DFT results

Ca3Ga2Si2 [Immm] | r2SCAN | modulus of rigidity (G): 42 GPa | tensile modulus: 100 GPa
Ti6CO2 (10-10) surface [P-31m] | PBEsol | specific surface energy: 2.13 J/m²
ErCuSi [P6_3/mmc] | r2SCAN | modulus of rigidity (G): 65 GPa | tensile modulus: 161 GPa
Ag2HgGeSe2S2 [P1] | a fit to the RPA's screening (on r²SCAN's bands) | screening parameter μ: 1.23 Å⁻¹
BeB2C2 [Pmmn] | HSE06 | calculated lowest direct bandgap: 1.67 eV
ThPt2Ge2 (101) surface [P4/nmm] | r2SCAN | work function: 3.41 eV
NiNb4Se8 [P6_3/mmc], neutral missing Se atom, Se-rich | r²SCAN+rVV10 | ΔE_f: 3.22 eV
DyNbO4 (001) surface [I4_1/a] | the study of adsorption in HSE06 (starting from r²SCAN's structures) | OH adsorption energy (HSE06): 1.79 eV